Crystal  Symmetry  Case  Theory  Remark  Result
CsRbAgAs  P21/m  on the lattice of CsRbAgSb  r2SCAN  doubtful  harmonic mean of the directional hole effective masses 2.002 m₀
Hf4ZrSe8Te2  P3m1  -  r²SCAN+rVV10  -  average volume per atom 26.4 Å3/atom
orthorhombic NbMoRu2Co4  Cmmm, no. 65  -  PBEsol  -  density 10.58 g/cm^3; mean nearest-neighbour distance 2.567 angstrom; a-axis length 7.317 angstrom; b lattice parameter 7.350 angstrom; lattice parameter c 3.657 angstrom; average nearest-neighbor distance at the 12-coordinate Ru site 2.591 angstrom
trigonal Ga4Al2PSb5  P3m1, no. 156  uniaxial ε_[1-100] = +2.25%, ε⊥ = 0  HSEsol  -  theoretical bandgap 0.23 eV
trigonal Pb2VMo2Se10  P-3m1, no. 164  lattice parameters set to Sn2VMo2Se10 values  HSE06  doubtful: the cells may be in different spin or electronic states, so their differences needn't come from the stated change  max. atomic spin moment ms 1.481 μB
orthorhombic La2Zn6SiGe  Amm2, no. 38  -  PET-OMat-S (machine-learned potential)  -  heat of formation -0.48 eV atom⁻¹
monoclinic LiLa2RuO6  C2/m, no. 12  -2.4% biaxial strain parallel to (001)  r2SCAN  -  theoretical bandgap 0.89 eV
trigonal TiCuB  P-3m1, no. 164  -1.5% biaxial strain parallel to (0001)  MS-PBEl  doubtful: the average over energy may be far from the value at the Fermi level itself, and can even change the other way  electronic density of states near the Fermi level (within about 0.2 eV) 0.501 states/eV per atom
monoclinic BiAs7Se12  Pm, no. 6  -  N12  doubtful: it includes the strain energy of another functional's geometry  heat of formation -0.11 eV atom⁻¹
monoclinic Na4K2I5Cl  C2/m, no. 12  [010], [001] shear strain component = +2.4%  WC  -  harmonic mean of the directional hole effective masses 0.965 m₀
rhombohedral LiIBr2  R-3m, no. 166  -  PBEsol  -  harmonic mean of the directional hole effective masses 0.985 m₀; elastic tensor component C11 21.53 GPa; elastic tensor component C12 8.49 GPa; elastic tensor component C13 12.29 GPa; elastic tensor component C33 94.95 GPa
tetragonal K2InH5  P4/mmm, no. 123  -  r2SCAN  -  polycrystalline shear modulus in the Voigt-Reuss-Hill approximation 10.96 GPa; isotropic Young's modulus in the Voigt–Reuss–Hill (VRH) scheme 27.39 GPa; elastic tensor component C11 35.59 GPa; elastic tensor component C12 1.32 GPa; elastic tensor component C13 9.37 GPa